Computed values

Formula & Symmetry & System & Functional & Remark & E$_f$ [eV] \\
\hline
TaSnSe$_4$ & P-3m1, no. 164 & neutral Se monovacancy (next to 3 Ta), 24-atom cell, chemical potentials of the pure elements & optB88-vdW & doubtful: it includes the strain energy of another functional's geometry & 2.55 \\
tetragonal BaTiO3 & P4mm & neutral O vacancy (next to 1 Ti), 30-atom cell, from the pure elements & r2SCAN & doubtful: it includes the strain energy of another functional's geometry & 5.63 \\
Al3InPAs3 & Pm & neutral Al-on-In antisite, 32-atom cell, from the pure elements & AM05 & doubtful: it includes the strain energy of another functional's geometry & -0.58 \\
ordered Zr$_{0.25}$Ti$_{0.75}$Si$_2$ & Amm2, no. 38 & neutral Ti monovacancy (site 2 of 2), 36-atom cell, chemical potentials of the pure elements & PET-OMat-S (machine-learned potential) & - & 3.17 \\
c-boron arsenide & - & neutral B-on-As antisite defect, As-rich environment, 32 atoms per supercell & r2SCAN & - & 2.99 \\
TiSiC$_2$ & P1, no. 1 & neutral C monovacancy (site 7 of 8), 48-atom cell, chemical potentials of the pure elements & PBE & - & 1.17 \\
Zr$_2$W$_2$C$_3$ & R3m, no. 160 & neutral W monovacancy (site 1 of 2), 28-atom cell, chemical potentials of the pure elements & PBEsol & - & 3.81 \\
MgZn2O3 & P3m1 & neutral O vacancy (site 5 of 6), 36-atom cell, from the pure elements & r2SCAN & - & 5.78 \\